Formula  Space group  Case  Method  Remark  Result
gaseous SbMe2(iPr)⁺  -  doublet, cation of: isopropyldimethylantimony  ωB97X-D3(BJ)  -  shortest centre–ligand Sb–C bond distance 2.104 Å; longest Sb(center)–C(ligand) distance 2.142 Å; narrowest C–Sb–C angle 106 °; maximum bond angle θ(C-Sb-C) 110 °
free pair of neutral tantalum and platinum atoms  -  energies in the center-of-mass system, collision at zero impact parameter, lowest state found  scalar-relativistic Hartree-Fock  not checked against measurements; lacks spin-orbit coupling, which matters here  minimum approach distance at an energy of 1 eV 1.946 Å; minimum approach distance at an energy of 3 eV 1.846 Å; minimum approach distance at an energy of 10 eV 1.674 Å; minimum approach distance at an energy of 30 eV 1.467 Å; minimum approach distance at an energy of 100 eV 1.220 Å
Ga2O3  C2/m  monoclinic β-gallia structure with a > c > b and β = 104°, sheared along [010] on (100), all other stresses zero  RPBE  -  shear force per unit deformed area at 9.2% shear strain 7.69 GPa
α-Al2O3(0001) slab with a fluorinated surface holding 15.3 F per nm²  -  ligand transfer F* + HBr → Br* + HF, which hands Br to a top Al atom (originally bonded to 3 O and 3 F), 1.37 nm² supercell  r2SCAN+rVV10  not checked against measurements  E_ads of the reactant prior to reaction (more negative = stronger binding) -0.15 eV; ΔE (separated reactants → separated products) 1.44 eV; ΔE_rxn (separated reactants → adsorbed products, before desorption) 1.30 eV; energy to desorb the gaseous product 0.15 eV